Simulation summary

At the r²SCAN level, fcc Ir(111) with a F coverage of 7.8 atoms/nm², randomly deposited and annealed (configurational average (2 samples), supercell area A = 102 Å²) shows an average Ir–F bond length between deposited atoms and the substrate of 2.00 Å.